{"formula": "ordered Ba0.5Sr0.5HfO3", "sg": "P4/mmm, No. 123", "case": "-0.8% biaxial strain in the (001) plane", "xc": "GGA-PBE", "V/N [Å³/atom]": 14.5}
{"formula": "InGaTe2", "case": "sheet", "xc": "HSE03", "remark": "doubtful", "CBM depth below vacuum [eV]": 3.64}
{"formula": "AlB2N3", "sg": "Amm2, No. 38", "case": "at 2 GPa", "xc": "PBE+D3", "theoretical smallest direct gap [eV]": 2.411}
{"formula": "WMoTi2CN", "sg": "Imm2, No. 44", "case": "+1.5% biaxial strain in the (001) plane", "xc": "GGA-PBE", "V/N [Å³/atom]": 12.8}
{"formula": "SnSi4C5", "sg": "I-4m2", "xc": "r²SCAN", "average electron effective mass [m_e]": 0.29}
{"formula": "Au2SrAs2", "sg": "P4/nmm, No. 129", "xc": "GGA-PBEsol", "density of states N(E) averaged over approximately EF ± 0.2 eV [states/eV per atom]": 0.394}
{"formula": "CdSnNSb", "sg": "P3m1", "xc": "PET-OMat-S (machine-learned potential)", "V/N [Å³/atom]": 25.7}
{"formula": "Mo2WTaN4", "sg": "P3m1, No. 156", "case": "+0.5% uniaxial strain along [0001]", "xc": "GGA-PBEsol", "V/N [Å³/atom]": 10.1}